compound; space group; system; theory; remark; result
CuTe4Ti2; I41/amd, No. 141; chromium incorporated on the copper sublattice (CrCu), 1 out of 4; DFT-HSE06; -; "electronic density of states near the Fermi level (within about 0.4 eV) 0.328 states/eV per atom; spin polarisation near the Fermi level 66.77 %; net spin magnetic moment per cell 9.474 μ_B; highest spin moment of any atom 3.856 μ_B"
YRu2Ga2C; P4/mmm; Cu substituting for Ru, 1 in 8; r²SCAN+rVV10; -; energy of substitution 1.50 eV
Mn2Pt9Sn; P4/mmm, No. 123; vanadium incorporated on the manganese sublattice, 1 out of 4; MS-B86bl; -; "electronic density of states near the Fermi level (within about 0.4 eV) 0.678 states/eV per atom; spin polarisation near the Fermi level 24.77 %; net spin magnetic moment per cell 14.74 μ_B; highest spin moment of any atom 4.068 μ_B"
CoGdSi3; Fmm2, No. 42; -; DFT-PBEsol; -; incompressibility 132 GPa
S6SnTaV; Cm, No. 8; isolated sheet, 2-layer; r²SCAN+D3(BJ); -; net magnetic moment μ 0.22 Bohr magnetons per atom
MgSr2Zn; -; (110) thin film, thickness: approx. 14 Å, indexing: ordered cell; DFT-HSE06; -; work function Φ 2.71 eV
(010)-oriented As5La6P surface; C2/m, No. 12; 6.5 Å thick layer; GAM; -; work function Φ 3.24 eV
AlInTi2; P4/mmm, No. 123; -; optPBE-vdW; -; electronic density of states near the Fermi level (within about 0.4 eV) 0.826 states/eV per atom
(111)-oriented NiRh3 surface; Pm-3m, No. 221; 10.7 Å thick layer; DFT-HSE06; -; net magnetic moment μ 0.82 Bohr magnetons per atom
NaBH4; P42/nmc; (110) surface, 9.0 Å film; TPSS; -; electron affinity (EA) 0.76 eV
Sc2NiIn2Sn4; Cmmm; (110) surface, 12.4 Å film; DFT (LDA); -; work function Φ 4.25 eV
AgAlY; P-6m2, No. 187; neutral yttrium antisite on the silver site (YAg), simulation box of 36 atoms; r²SCAN+SOC; -; electronic density of states near the Fermi level (within about 0.4 eV) 0.556 states/eV per atom
Nb2PdSe2Te4; Cm, No. 8; -; r²SCAN+rVV10; -; theoretical band-gap energy 0.00 eV
(010)-oriented As4GaIn4P surface; Cm, No. 8; 6.3 Å thick layer; DFT-r2SCAN; -; E_surf 0.65 J/m^2
cubic Laves phase Co2Nb; -; rhodium incorporated on the niobium sublattice (RhNb), 1 out of 8; DFT-HSE06; doubtful: the cells may be in different spin or electronic states, so their differences needn't come from the stated change; "electronic density of states near the Fermi level (within about 0.4 eV) 0.448 states/eV per atom; net spin magnetic moment per cell 36.29 μ_B"
Au4In5Sn3; I-42m, No. 121; -; MACE-MPA-0 (machine-learned potential); -; incompressibility 59 GPa
Al2Li4S5Se3Tl2; P1, No. 1; -; DFT-PBEsol; -; "D_calc 4.055 g/cm³; ⟨dNN⟩ 2.365 Å; lattice constant a 6.823 Å; unit-cell edge length b 6.838 Å; c lattice constant 8.149 Å; average distance between Se and its 4 nearest neighbours 2.524 Å"
(110)-oriented RhTaZr2 surface; P4/mmm, No. 123; 4.6 Å thick layer; vdW-DF3-opt2; doubtful: it includes the strain energy of another functional's geometry; E_surf 1.90 J/m^2
half-Heusler CoSnTa; -; lead incorporated on the tin sublattice (PbSn), 1 out of 8; DFT-HSE06; -; "theoretical width of the largest electronic gap close to EF 1.483 eV; theoretical HOMO-LUMO gap 1.483 eV"
Br4F2Rb2Ta; C2/m, No. 12; -; DFT-r2SCAN; -; volume per atom 30.0 Å3/atom
Fe2Pd5Pt; I4/mmm, No. 139; -; DFT (LDA); -; volume per atom 13.7 Å3/atom
GaInO2; R-3m, No. 166; -; OFR2; -; theoretical band-gap energy 0.00 eV
S5Sc5Se; P-1, No. 2; -; PET-OMat-S (machine-learned potential); -; formation energy -1.87 eV/atom
Au3In2Bi; Cmcm; (010) surface, 3.8 Å film; DFT-r2SCAN; -; work function Φ 3.98 eV